Calculated properties

We ran r2SCAN+rVV10 on a free-standing (-111) film of 6 cation layers cut from monoclinic (P21/c) Hf0.5Zr0.5O2 (Hf and Zr in alternate planes, with 2 H2O taken up on each face, doped with 1 Si for Hf per 44 Å² cell, dopants in the outermost cation layer at the face with the higher vacuum level before doping) (remark: this method missed its lab check; includes a lasting rearrangement of the host) and found that its Si segregation energy relative to the slab centre (negative if favourable) is -1.345 eV per Si.